formula, space group, method, remark, energy of mixing from Nb5Te4 and Ta5Te4 in the I4/m structure [meV/atom]
Ta₄NbTe₄, I4/m, DFT (PBEsol), doubtful: the cell and its end members may not have kept one structure, 25.20